DFT results

Formula  Symmetry  System  Method  Remark  Result
RhNbO₄  P2/c, No. 13  (001)-oriented surface, d_slab = 7.7 Å  r2SCAN  -  E_vac − E_VBM 5.98 eV
TiCrAs  P6̄2m, No. 189  -  LDA  -  N(E) within ~0.4 eV of EF 0.721 states/eV per atom
Cs₂CdGeTe₄  I4̄2m, No. 121  (100)-oriented surface, d_slab = 4.5 Å  HSE06  -  E_vac − E_VBM 5.45 eV
Sc₅SnBi₄  I4/m, No. 87  (110)-oriented surface, d_slab = 13.2 Å  HSE06  doubtful: it includes the strain energy of another functional's geometry  surface energy per unit area 0.82 J/m²
Fe4Pt3Pd  P4/mmm  neutral Pd vacancy, 32-atom cell  PBEsol  -  N(E) within ~0.4 eV of EF 0.820 states/eV per atom; spin polarization P close to the Fermi level -40.04 %; total spin magnetic moment of the cell 51.84 μB; largest on-site spin moment 2.946 μB
HfZrV2Se8  C2/m  sheet, 2 layers  HSE06+D3(BJ)  doubtful: this k-mesh is coarse for a metal  work function Φ 6.09 eV
NbGe2  P3212  Au substituting for Ge, 1 in 18  vdW-DF-cx  -  N(E) within ~0.4 eV of EF 0.352 states/eV per atom
Zr₄ZnInC₂  P6̄m2, No. 187  (112̄0)-oriented surface, d_slab = 5.0 Å  HSE06  -  N(E) within ~0.2 eV of EF 0.547 states/eV per atom